orthorhombic NaAlS2 (Pna2_1, no. 33)
functional: hybrid DFT (HSE06)
calculated least direct gap: 4.88 eV

monoclinic CaWN3 (C2/m, no. 12)
functional: hybrid DFT (HSE06)
calculated least direct gap: 1.48 eV

HgTe2O5 (Pbcn)
functional: hybrid DFT (HSE06)
calculated least direct gap: 3.13 eV

monoclinic LaCd2SbO6 (Cm, no. 8)
functional: hybrid DFT (HSE06)
calculated least direct gap: 3.14 eV
density: 7.16 g/cm³

Cs2K8U5O20 (I4/mmm)
functional: hybrid DFT (HSE06)
calculated least direct gap: 3.97 eV

trigonal CsLiAl2Sb2 (P3m1, no. 156)
functional: DFT (r2SCAN)
calculated least direct gap: 1.11 eV

tetragonal Li3AlN2 (I-42d, no. 122)
functional: hybrid DFT (HSE06)
calculated least direct gap: 4.01 eV
measured: Li3AlN2 (Ia-3): band gap = 4.4 eV (direct)

tetragonal double perovskite Sr2GaSbO6
functional: hybrid DFT (HSE06)
calculated least direct gap: 3.31 eV
density: 6.32 g/cm³
measured: density = 6.22 g/cm³ (tetragonal)

orthorhombic Ca(N3)2 (Fddd, no. 70)
functional: hybrid DFT (HSE06)
calculated least direct gap: 4.80 eV

ZnInO(BO3) (C2/m)
functional: hybrid DFT (HSE06)
calculated least direct gap: 4.20 eV

half-Heusler ErAuSn
functional: hybrid DFT (HSE06)
remark: 4f levels left out
calculated least direct gap: 1.49 eV

triclinic Y2MoO3(SeO3)3 (P-1, no. 2)
functional: DFT (r2SCAN)
calculated least direct gap: 3.28 eV